Computed values

1. KMgPO₄·6H₂O [Pmn2₁, orthorhombic]: r2SCAN+U, scaled to measurement photoluminescence (PL) emission energy of divalent manganese from r2SCAN with a Hubbard U correction 1.73 eV
2. CaMg₂F₆ [Pnma, orthorhombic]: r2SCAN+U, scaled to measurement photoluminescence (PL) emission energy of divalent manganese from r2SCAN with a Hubbard U correction 2.48 eV
3. SrZnF₄ [I4₁/a, tetragonal]: r2SCAN+U, scaled to measurement photoluminescence (PL) emission energy of divalent manganese from r2SCAN with a Hubbard U correction 2.16 eV
4. Sr-åkermanite (strontium magnesium disilicate): r2SCAN+U, scaled to measurement photoluminescence (PL) emission energy of divalent manganese from r2SCAN with a Hubbard U correction 2.35 eV
5. lithium zinc vanadate (LiZnVO₄) [R3̄, rhombohedral]: r2SCAN+U, scaled to measurement photoluminescence (PL) emission energy of divalent manganese from r2SCAN with a Hubbard U correction 2.25 eV
6. Ba₂ZnCl₆ [P2₁, monoclinic]: r2SCAN+U, scaled to measurement photoluminescence (PL) emission energy of divalent manganese from r2SCAN with a Hubbard U correction 1.87 eV
7. SrCdZnF₆ [Aea2, orthorhombic], ion: Mn2+, site: Cd: r2SCAN+U, scaled to measurement photoluminescence (PL) emission energy of divalent manganese from r2SCAN with a Hubbard U correction 2.28 eV
8. CaTe₃O₈ [C2/c, monoclinic]: r2SCAN+U, scaled to measurement photoluminescence (PL) emission energy of divalent manganese from r2SCAN with a Hubbard U correction 2.17 eV